the aqueous cleavage of the Ge-Ge bond of GeH2(GeH3)-GeH3 (a cluster model of germanium) by HF with H3O⁺ (reactants plus 3 explicit H2O, preformed etchant complex conc. 1 M, direct non-adduct route) was studied in LC-ωPBE-D3(BJ)/SMD//B3LYP-D4 (remark: this method missed its lab check), where its relative Gibbs energy of the pre-reactive complex (25 °C, separated reactants as zero) equals 25.6 kJ mol⁻¹, its free-energy barrier from the separated reactants for Ge–F bond formation and Ge–Ge bond cleavage with 3 hydrogen transfers at 25 °C equals 188.0 kJ mol⁻¹ and its free energy of the product complex with respect to the isolated reactants at 25 °C equals 23.6 kJ mol⁻¹.

the reaction [Al(H2O)6]³⁺ + C5H8NO2⁻ ⇌ [Al(C5H9NO2)(OH)(H2O)4]²⁺ + H2O in aqueous solution (ligand, in any protonation state: L-prolinate) was studied in ωB97M-V/SMD//B3LYP-D4 with 12 explicit outer waters (remark: this method missed its lab check; the method's mean absolute error on like measurements is 1.8 log units), where its lg K for complex formation at 25 °C equals 7.8 and its standard Gibbs free energy change for the reaction at 25 °C equals -44.8 kJ mol⁻¹.

the gas-phase reaction [YMe3]2 → 2 YMe3 was studied in ωB97M-V//PBE0-D3(BJ) (remark: not checked against measurements), where its heat of dissociation at 298 K equals 221.0 kJ mol⁻¹, its reaction Gibbs free energy at 298 K and 1 bar equals 161 kJ mol⁻¹, its reaction Gibbs free energy at 500 K and 1 bar equals 122 kJ mol⁻¹ and its reaction Gibbs free energy at 700 K and 1 bar equals 84 kJ mol⁻¹.

the aqueous cleavage of the Si-N bond of Si(NHSiH3)3-NH2 (a cluster model of silicon nitride) by NH2OH (by its O) (3 further explicit waters, etchant at 1 mol/L, associative path) was studied in B3LYP-D4/C-PCM (remark: this method missed its lab check; ωB97M-V's Si-N barriers are far below those from measured etch rates), where its G(top) − G(bottom) at 25 °C for the two points that set the ωB97M-V barrier equals 73.7 kJ mol⁻¹.

Within ωB97M-V//r2SCAN+rVV10, the etch step *Ga + *OH + HCl(g) → *Ga-Cl + H2O(g) (HCl turning OH into H2O, with its Cl going to Ga) on amorphous InGaZnO4 with 6.9 OH per nm² (1.16 nm² cell) (remark: not checked against measurements; one patch of a glass that a learned potential made; the surface is metastable, as it has a lower form) is found to have an energy of adsorption before the reaction step (negative if bound) of -0.38 eV, a ΔE (separated reactants → separated products) of -0.78 eV, a ΔE from separated reactants to adsorbed products, prior to desorption of -1.41 eV and an E_des(product) of 0.63 eV.

Within r2SCAN, Sb incorporated on the Zn sublattice (SbZn) in wurtzite zinc(II) oxide (P63mc) (most favourable atomic arrangement for each defect charge) (remark: not checked against measurements) is found to have a relaxation volume of the defect with charge +3, electron chemical potential at the VBM of 20.7 Å3, a relaxation volume for q = +3, EF at the CBM of 25.6 Å3, a change in formation energy per unit tensile biaxial strain in the (001) plane for charge state +3 with the Fermi level at the valence band maximum of -290 meV/% and a first derivative of the defect formation energy with respect to tensile strain, [100] uniaxial stress, q = +3, Fermi level pinned at the top of the valence band of -76 meV/%.

a single copper adatom on Mo(110) whose surface layer is a quarter Zn was studied in transition-state theory on RPBE with r2SCAN+rVV10's prefactor (remark: not checked against measurements; the added element's arrangement is assumed), where its single-path hopping rate in the most favorable direction at 25 °C equals 240000 s⁻¹, its single-path hopping rate in the most favorable direction at 100 °C equals 5.9e+06 s⁻¹, its single-path hopping rate in the most favorable direction at 250 °C equals 2.3e+08 s⁻¹ and its single-path hopping rate in the most favorable direction at 400 °C equals 1.7e+09 s⁻¹.

electron-impact ion-pair formation from gas-phase MnCl(CO)3 giving Mn(CO)3⁺ and Cl⁻ was studied in B2GP-PLYP-D3(BJ)//ωB97X-D3(BJ) (remark: not checked against measurements), where its minimum energy thermochemically required for the reaction at 0 K equals 7.90 eV.

Within rev-vdW-DF2, a 3-layer stack of WSe2 in AbA CaC AbA stacking (sites lettered from the bottom, anions in capitals, in an applied vertical field D/ε0, positive upward, atoms held fixed) (remark: not checked against measurements) is found to have a theoretical band gap Eg under a -2 V/nm external electric field of 1.093 eV, a theoretical band gap Eg under a -1 V/nm external electric field of 1.154 eV, a theoretical band gap Eg under a -0.4 V/nm external electric field of 1.173 eV, a theoretical band gap Eg under a 0 V/nm external electric field of 1.176 eV, a theoretical band gap Eg under a 0.4 V/nm external electric field of 1.173 eV and a theoretical band gap Eg under a 1 V/nm external electric field of 1.154 eV.

Within B2GP-PLYP-D3(BJ)//ωB97X-D3(BJ), the gas-phase dissociative ionization e⁻ + PHMe → PMe⁺ + H + 2 e⁻ (remark: not checked against measurements) is found to have a minimum energy thermochemically required for the reaction at 0 K of 11.93 eV.

Within transition-state theory on ωB97M-V//r2SCAN+rVV10, the reaction Mo(CO)6 → Mo(CO)5* + CO on AlN(0001), with NH2 on three in four of the top Al atoms and NH3 on the rest (1.00 nm² cell, gas at 10 Pa) (remark: r2SCAN+rVV10 missed its lab check on sticking probabilities; the polar slab has an unscreened field) is found to have an Arrhenius Ea of the reaction from the adsorbed state at 250 °C of 1.34 eV, a log10 of the surface reaction rate constant relative to the adsorbed state, k in s⁻¹, T = 250 °C of 0.3, a log10(k_−1/s⁻¹) for the reverse step at 250 °C of 3.3 and a log10 of the fraction of impinging molecules that react at 250 °C of -12.5.

Within r2SCAN+rVV10, Gd substituting for Hf at the 180° domain wall on (010) in ferroelectric orthorhombic (Pca2_1) Hf0.5Zr0.5O2 (opposite sign of tetragonal distortion in the two domains, no polar-layer offset, local Pbca structure, cations layered along [001], defect of charge -1 at fractional coordinates (0, 0, 0) of the paraelectric parent, wall area 53 Å² per defect) (remark: not checked against measurements; uncorrected for its images' field, which can attract the wall) is found to have a binding energy of the defect to the domain wall, positive for attraction of 0.051 eV and an absolute difference in defect energy between the two domains of 0.000 eV.

The reaction Mo(cht)(CO)3 → C10H7MoO3* + H* (by C-H scission; Mo(cht)(CO)3 = tricarbonyl(cycloheptatriene)molybdenum) at a full inhibitor layer of acetylacetone (enol) (bound by Hacac → C5H7O2* + ½ H2; 2.7 per nm²), less one molecule per cell, on clean W(110) surface (in-plane cell area 1.48 nm²) was studied in r2SCAN+rVV10 (remark: not checked against measurements), where its transition-state energy relative to the separated reactants equals -3.64 eV, its activation barrier from the adsorbed state equals 0.51 eV, its transition-state destabilization by the inhibitor (positive if raised), inhibited minus uninhibited surface at their respective best sites equals 2.47 eV and its final-state energy with products adsorbed, relative to reactants at infinite separation equals -4.38 eV.

Within rev-vdW-DF2//r2SCAN+rVV10, the reaction OH(surface) + 1/2 Cl2(g) → Cl(surface) + 1/2 O2(g) + 1/2 H2(g) on hydroxylated monoclinic HfO2(-111), with 2.3 terminal OH and 2.3 bridging OH per nm², after replacing 4.6 OH per nm² by Cl (1.31 nm² cell) (remark: not checked against measurements) is found to have a coverage-averaged reaction energy, 0 → this coverage of 1.32 eV.

The reaction O-H* + HfCp(NMe2)3 → O-Hf(NMe2)3* + CpH (HfCp(NMe2)3 = (cyclopentadienyl)tris(dimethylamido)hafnium) on amorphous Si2N2O (1.7 NH2/nm², 3.4 OH/nm², 3.4 NH/nm²) (in-plane cell area 1.18 nm²) was studied in r2SCAN+rVV10 (remark: one patch of a glass that a learned potential made; the slab has a lower form), where its Bader partial charge on the reacting O atom in the transition-state structure equals -1.52 e, its Bader partial charge on the reacting H atom in the transition-state structure equals 0.41 e and its Bader partial charge on the reacting Hf atom in the transition-state structure equals 2.44 e.

the reaction Ti(N(CH3)2)(NH2)* → Ti(N(CH3)2)* + NH2* on N/Ti-terminated TiN(100) was studied in harmonic transition-state theory on optB88-vdW//rev-vdW-DF2 (remark: the same calculation in rev-vdW-DF2 missed its lab check on barriers; the saddle has no imaginary mode on a rigid slab), where its log10 kf(200 °C) in s⁻¹ equals -9.3, its log10 kf(300 °C) in s⁻¹ equals -5.5, its log10 kf(400 °C) in s⁻¹ equals -2.8 and its log10 of the reverse rate coefficient in s⁻¹ per surface site at 300 °C, for unit coverages of the reacting species equals 10.3.